Simulation summary

| compound | system | theory | remark | result |
|---|---|---|---|---|
| amorphous InGaZnO4 (cooled at 270 K/ps) | O atom (neighbours Ga at 1.85 Å (which has 4 O), Ga at 1.95 Å (5 O), Zn at 2.10 Å (4 O), In at 2.24 Å (5 O); 2.92 Å from the defect) at an O vacancy (charge +2; the missing O was bonded to 2 In and 1 Ga; nearest metals In at 2.6 Å, In at 2.6 Å, Zn at 2.8 Å, In at 2.9 Å and Ga at 3.1 Å) | LAK with a full core hole on r2SCAN geometries | such values missed their lab check; a learned potential made the glass | O K-edge XANES onset shift (same atom, with defect minus without) 0.36 eV; defect-induced shift of the same atom's O K-edge absorption centroid 0.46 eV |
| amorphous In-Ga-Zn oxide (In:Ga:Zn = 1:3:6) | O atom (of those within 4 Å) whose 1s level changes most at an O vacancy (charge 0) | r2SCAN with half a core hole | such values missed their lab check; a learned potential made the glass; some sites may ionize in a larger cell; some sites include a lasting rearrangement of the glass | average defect-induced shift in the oxygen K-edge absorption onset over 33 sites, each referenced to the same atom without the defect -0.38 eV; shift in the O K-edge onset energy relative to the same atom in the defect-free structure, lowest value among 33 sites -1.12 eV; edge-onset shift ΔE in the O K-edge absorption spectrum versus the same atom in the defect-free host, highest of 33 sites 0.15 eV; 1σ spread in the O K-edge onset shift across 33 sites 0.29 eV; E_onset(defect) − E_onset(defect-free) for the O K edge of the same atom, averaged over the 3 sites bound to 1 Ga and 2 Zn -0.39 eV |